Simulation summary

| formula | space group | case | functional | remark | result |
|---|---|---|---|---|---|
| beta-Ga2O3 | C2/m | interstitial O next to interstitial O, charge +1, spin 1/2, about C1 symmetry, nucleus: Ga with 6 O at 1.91 to 2.04 Å, 2.02 Å from the atom with the most spin | HSE06 hybrid DFT | this charge is never the stable one; the isotropic part lacks core polarization | isotropic ⁶⁹Ga hyperfine coupling a -31.8 MHz; axial ⁶⁹Ga hyperfine coupling b (A∥ = a + 2b) 1.61 MHz |
| aqueous [Pb(C3H4N2)(OH)(H2O)2]⁺ | - | seesaw, singlet, ligand bound by 1 ring N, protonated at ring N; ligand, in any protonation state: imidazole | B3LYP-D4/C-PCM with no outer waters | - | O-H bond length of the most positive H 0.971 Å; zero-point energy 344.4 kJ/mol; coordination number of Pb 4 |